- Co$_2$RhAl$_3$ [P4/mmm, no. 123]: RPA@PBEsol (remark: doubtful: it includes the strain energy of another functional's geometry) ΔE$_f$ -0.69 eV per atom
- Ga4N3P [P3m1]: r²SCAN lowest zone-centre optic mode frequency (negative when imaginary) 76.00 1/cm
- scheelite ZrGeO$_4$, at 10 GPa: GGA-PBEsol c$_{33}$ 397.6 GPa, c$_{44}$ 85.31 GPa, ν$_H$ 0.335, longitudinal sound velocity v$_l$ (polycrystalline) 7.955 km s⁻¹, transverse sound velocity v$_t$ of the polycrystalline aggregate 3.964 km s⁻¹, Debye temperature from elastic constants 615.0 K
- LiC2N2Br [C2/m]: r²SCAN electron effective mass 1.70 m_e